According to RPBE-D3//r²SCAN+rVV10, benzaldehyde adsorbed on α-cristobalite SiO2(101) with 4.9 single silanols per nm² (coverage 0.61 per nm², intact) (remark: the same calculation in r2SCAN+rVV10 missed its lab check) has a ΔE_ads (negative means binding) of -0.74 eV.
According to DFT-PBEsol, a cluster of 5 Sb atoms on a MoS2 monolayer (lowest-energy isomer identified, without surface reaction) (remark: the same calculation in r2SCAN+rVV10 missed its lab check) has an energy gain per atom on clustering of isolated adatoms (positive if clustering is favorable) of 2.06 eV, an E_(N−1) + E1 − EN (adsorbed clusters and isolated adatom) of 1.44 eV, an E_bind per atom, free-atom reference (positive = stable) of 2.54 eV and a fragmentation energy into adsorbed clusters of 3 and 2 atoms of 2.43 eV.
At the transition-state theory on r²SCAN+rVV10 level, the reaction Si-O + HF → Si-F + H-O of one molecule with one Si-O bond in Si36F8O68 model of FSG (SiOF) containing 7 atom % F (one 1.62 Å Si-O bond singled out for a low TS, attacked Si center bearing 1 F and 3 O, outgoing O attached to 2 Si with its other bond 122° from the one that breaks) (remark: not checked against measurements; the glass is a bond-switching model; the attacked bond doesn't fully break; no tunnelling or back reaction) shows a log10(A/s⁻¹) at 25 °C (ZPE term included in A) of 13.5, a log10 of the first-order rate constant in s⁻¹ at 400 °C for a molecule adjacent to the bond of 5.2, a log10 of the reaction rate per bond in s⁻¹ at 400 °C, in equilibrium with the gas at 1 bar of 1.2, a log10(A/s⁻¹) at 400 °C (ZPE term included in A) of 12.7, a log10 of the first-order rate constant in s⁻¹ at 900 °C for a molecule adjacent to the bond of 8.1 and a log10 of the reaction rate per bond in s⁻¹ at 900 °C, in equilibrium with the gas at 1 bar of 3.1.
According to LAK on r²SCAN geometries, In2O3 (Ia-3) with La on 6.25% of the In sites (1.9×10²¹ cm⁻³) (periodic array of neutral dopants, site beside 6 O, at the undoped r2SCAN lattice, site symmetry 2, no spin-orbit coupling) (remark: not checked against measurements; another form is close in energy, and other methods may prefer it) has a change in energy with doping of the lowest level arising from valence band edge splitting of -0.142 eV, a spectral weight (SW) of the lowest of the levels split from the top of the valence band of 20 %, an Ev(doped) − Ev(undoped) for the second-lowest sublevel of the split edge of -0.055 eV, a spectral weight of the second-lowest VBM-derived level of 40 %, a shift on doping of the third-lowest level into which the valence band edge splits of 0.011 eV and a spectral weight of the third-lowest level into which the valence band edge splits of 32 %.